{"formula": "Hf3CP2", "sg": "Immm, #71", "xc": "MACE-MPA-0 (machine-learned potential)", "bulk modulus [GPa]": 138}
{"formula": "barium zinc germanide Ba2ZnGe", "sg": "Fm-3m, #225", "xc": "PBEsol", "remark": "without LO-TO splitting", "top optical phonon [cm⁻¹]": 111}
{"formula": "In2Ga3P2As3", "sg": "R3m", "xc": "HISS+SOC", "computed band gap [eV]": 1.11}
{"formula": "CaMgSbH", "sg": "P4/nmm, #129", "xc": "PET-OMAD-S (machine-learned potential)", "shear modulus (Hill average) [GPa]": 22.63, "Young's modulus (Hill average) [GPa]": 56.89, "elastic constant C11 [GPa]": 72.46, "elastic constant C12 [GPa]": 25.27, "elastic constant C13 [GPa]": 26.68, "elastic constant C33 [GPa]": 52.52}
{"formula": "aluminum niobium oxide AlNbO4", "sg": "I4_1md, #109", "xc": "PBEsol", "static permittivity": 104.1, "experimental value": "AlNbO4 (C2/m): static permittivity 12 (ceramic, at microwave frequency)"}
{"formula": "Bi3SbSe2Te4", "sg": "R3m, #160", "case": "+1.5% axial strain along [1-100] at fixed cross-section", "xc": "r2SCAN+D3(BJ)", "computed smallest direct gap [eV]": 0.700}
{"formula": "hafnium tungsten antimonide Hf2WSb", "sg": "P4/mmm, #123", "xc": "WC", "remark": "doubtful: it includes the strain energy of another functional's geometry", "energy of formation [eV per atom]": -0.19}
{"formula": "zirconium tantalum carbide Zr3TaC", "sg": "Pm-3m, #221", "case": "with the lattice vectors of Ti3TaC", "xc": "HSE06", "density of states within about 0.2 eV of the Fermi level [states/eV per atom]": 0.540}
{"formula": "tin magnesium oxide Sn3MgO4", "sg": "Amm2, #38", "case": "[010], [100] shear strain component = +1.5%", "xc": "DD-RSH-CAM", "computed band gap [eV]": 1.79}
{"formula": "V6C3N", "sg": "R3", "xc": "r2SCAN+SOC", "energy of formation [eV per atom]": -0.76}
{"formula": "lanthanum cadmium copper silicide La2CdCuSi2", "sg": "P-6m2, #187", "xc": "HSEsol+SOC", "volume [Å³ per atom]": 22.6}
{"formula": "manganese boride MnB2", "sg": "P6_3/mmc, #194", "xc": "r2SCAN+rVV10", "net moment [μB per atom]": 0.61, "experimental value": "MnB2 (AlB2 type, P6/mmm): saturation moment per atom 0.0833 μB (bulk magnetic measurements)"}